We ran LDA on the (001) surface of SiSn [I213] (3.6 Å film, hydrogen-capped) (remark: doubtful: it includes the strain energy of another functional's geometry) and found that its surface energy γ relative to the bulk crystal and gas-phase H2 is 0.009 J m⁻².

We ran WC on a (110)-oriented surface of Si (silicon) [P21/m, monoclinic] (9.7-Å-thick slab passivated with hydrogen) (remark: doubtful: it includes the strain energy of another functional's geometry) and found that its surface energy γ relative to the bulk crystal and gas-phase H2 is 0.059 J m⁻².

When a (001)-oriented surface of ordered Sn0.25Ge0.75 [Cmcm, orthorhombic] (8.3-Å-thick slab passivated with hydrogen) is calculated with HSE06 (remark: doubtful: it includes the strain energy of another functional's geometry), the surface energy γ relative to the bulk crystal and gas-phase H2 is 0.310 J m⁻².

We ran LAK on a (100)-oriented surface of ST12 germanium (11.9-Å-thick slab passivated with hydrogen) (remark: doubtful: it includes the strain energy of another functional's geometry) and found that its surface energy γ relative to the bulk crystal and gas-phase H2 is 0.240 J m⁻².